Simulation summary

When a surface Co atom (bonded to 7 Si, and to Si of the adsorbate; 0.4 Å below the adsorbate-free surface's top heavy atom) beside reacted SiMeCl3 (split into CH3Cl2Si (on Co and Si) and Cl (on Co and Si)) on CoSi₂(111) without adsorbates, its outer trilayer consisting of one Co plane between two Si planes (θ = 0.91 nm⁻²) is calculated with r2SCAN+rVV10 (remark: other products may be lower), the minimum Co–Si bond length is 2.24 Å, the maximum Co–Si bond length is 2.51 Å and the Co–Si bond length to the adsorbate is 2.23 Å.